First-principles data

| Crystal | System | Theory | Remark | Average relative displacement of anions and cations on polarization reversal [Å] | Effective anion charge averaged over the switching path [e] |
|---|---|---|---|---|---|
| Hf,C-codoped wurtzite Al0.75Sc0.25N with 2.08% of the cation sites occupied by Hf and 2.08% of the anion sites by C | stress-free, one quasi-random Al35Sc12HfCN47 cell, uniform polarization reversal through the layered hexagonal structure | r2SCAN+rVV10 | - | 1.065 | -3.02 |
| polar orthorhombic (Pca21) HfO2 with Tm on 12.5% of the cation sites and compensating vacancies on 3.12% of the O sites | stress-free, one quasi-random Hf28Tm4O62 cell, uniform polarization reversal through the tetragonal structure | r2SCAN+rVV10 | - | 0.422 | -1.99 |
| polar orthorhombic (Pca21) HfO2 with Ca on 6.25% of the cation sites and compensating vacancies on 3.12% of the O sites | (111) film at +2% biaxial strain, one quasi-random Hf30Ca2O62 cell, uniform polarization reversal with oxygen crossing the cation planes, through Pbcm | r2SCAN+rVV10 | - | 0.747 | -2.00 |
| polar orthorhombic (Pca21) HfO2 with Sc on 3.12% of the cation sites and H on 1.56% of the anion sites | stress-free, one quasi-random Hf31ScO63H cell, uniform polarization reversal with oxygen crossing the cation planes, through Pbcm | r2SCAN+rVV10 | - | 0.694 | -2.01 |
| polar orthorhombic Hf0.75Zr0.25O2 with Ge substituting for 6.25% of the cations | stress-free, one quasi-random Hf23Zr7Ge2O64 cell, uniform polarization reversal with oxygen crossing the cation planes, through Pbcm | r2SCAN+rVV10 | - | 0.783 | -2.05 |
| polar orthorhombic (Pca21) HfO2 with Y on 6.25% of the cation sites and compensating vacancies on 1.56% of the O sites | (001) film at -3% biaxial strain, one quasi-random Hf30Y2O63 cell, uniform polarization reversal through the tetragonal structure | r2SCAN+rVV10 | - | 0.568 | -2.05 |
| wurtzite AlN with Ti on 2.08% of the cation sites and C on 2.08% of the anion sites | stress-free, one quasi-random Al47TiCN47 cell, uniform polarization reversal through the layered hexagonal structure | r2SCAN+rVV10 | - | 1.164 | -3.00 |
| wurtzite AlN with 16.7% Zn and 16.7% Zr on the cation sublattice | (0001) film at -3% biaxial strain, one quasi-random Al32Zn8Zr8N48 cell, uniform polarization reversal through the layered hexagonal structure | r2SCAN+rVV10 | - | 1.293 | -2.88 |
| wurtzite AlN with As on 8.33% of the anion sites | stress-free, Al48N44As4 cell, uniform polarization reversal through the layered hexagonal structure | r2SCAN+rVV10 | - | 1.196 | -2.91 |
| polar orthorhombic (Pca21) HfO2 with Al on 6.25% of the cation sites and W on 3.12% of the cation sites | stress-free, one quasi-random Hf29Al2WO64 cell, uniform polarization reversal with oxygen crossing the cation planes, through Pbcm | r2SCAN+rVV10 | - | 0.772 | -2.04 |
| wz-AlN alloyed with P at an anion fraction of 2.08% | stress-free, Al48PN47 cell, uniform polarization reversal through the layered hexagonal structure | r2SCAN+rVV10 | - | 1.184 | -2.97 |
| polar orthorhombic (Pca21) ZrO2 with Si on 3.12% of the cation sites and Ti on 3.12% of the cation sites | stress-free, one quasi-random Zr30SiTiO64 cell, uniform polarization reversal with oxygen crossing the cation planes, through Pbcm | r2SCAN+rVV10 | the polar phase is strongly distorted | 0.821 | -2.02 |
| wurtzite ZnO with Cd on 8.33% of the cation sites | (0001) film at -3% biaxial strain, one quasi-random Zn44Cd4O48 cell, uniform polarization reversal through the layered hexagonal structure | r2SCAN+rVV10 | - | 1.467 | -1.93 |
| polar o-Hf0.5Zr0.5O2 with 12.5% of the cations replaced by Eu and 3.12% of the O sites left vacant as compensation | stress-free, one quasi-random Hf14Zr14Eu4O62 cell, uniform polarization reversal with oxygen crossing the cation planes, through Pbcm | r2SCAN+rVV10 | - | 0.769 | -2.01 |
| polar orthorhombic (Pca21) ZrO2 with Al on 6.25% of the cation sites and Cl on 3.12% of the anion sites | stress-free, one quasi-random Zr30Al2O62Cl2 cell, uniform polarization reversal with oxygen crossing the cation planes, through Pbcm | r2SCAN+rVV10 | - | 0.811 | -1.95 |
| o-Hf0.5Zr0.5O2 (Pca2_1) anion-doped with Se on 6.25% of the anion sublattice | stress-free, one quasi-random Hf16Zr16O60Se4 cell, uniform polarization reversal with oxygen crossing the cation planes, through Pbcm | r2SCAN+rVV10 | - | 0.541 | -2.07 |
| wurtzite AlN with 8.33% In and 8.33% Gd on the cation sublattice | stress-free, one quasi-random Al40In4Gd4N48 cell, uniform polarization reversal through the layered hexagonal structure | r2SCAN+rVV10 | - | 1.195 | -2.97 |
| polar orthorhombic (Pca21) ZrO2 with Zn on 6.25% of the cation sites and W on 6.25% of the cation sites | stress-free, one quasi-random Zr28Zn2W2O64 cell, uniform polarization reversal with oxygen crossing the cation planes, through Pbcm | r2SCAN+rVV10 | - | 0.720 | -2.00 |
| wurtzite GaN with 16.7% Mg and 16.7% Hf on the cation sublattice | (0001) film at 0% biaxial strain, one quasi-random Ga32Mg8Hf8N48 cell, uniform polarization reversal through the layered hexagonal structure | r2SCAN+rVV10 | - | 1.216 | -3.00 |
| polar orthorhombic (Pca21) ZrO2 with Ge on 3.12% of the cation sites and Ti on 3.12% of the cation sites | stress-free, one quasi-random Zr30GeTiO64 cell, uniform polarization reversal with the polar and spacer layers swapping roles | r2SCAN+rVV10 | - | 0.513 | -1.95 |
| wurtzite AlN with 16.7% Mg and 16.7% Hf on the cation sublattice | (0001) film at +3% biaxial strain, one quasi-random Al32Mg8Hf8N48 cell, uniform polarization reversal through the layered hexagonal structure | r2SCAN+rVV10 | - | 0.894 | -3.09 |
| wurtzite GaN with In on 16.7% of the cation sites | (0001) film at +1% biaxial strain, one quasi-random Ga40In8N48 cell, uniform polarization reversal through the layered hexagonal structure | r2SCAN+rVV10 | - | 1.256 | -3.01 |
| polar orthorhombic (Pca21) ZrO2 with Y on 12.5% of the cation sites and W on 6.25% of the cation sites | stress-free, one quasi-random Zr26Y4W2O64 cell, uniform polarization reversal with oxygen crossing the cation planes, through Pbcm | r2SCAN+rVV10 | - | 0.739 | -2.03 |
| polar orthorhombic (Pca21) Hf0.5Zr0.5O2 with Al on 6.25% of the cation sites and W on 3.12% of the cation sites | stress-free, one quasi-random Zr15Hf14Al2WO64 cell, uniform polarization reversal with the polar and spacer layers swapping roles | r2SCAN+rVV10 | - | 0.473 | -1.94 |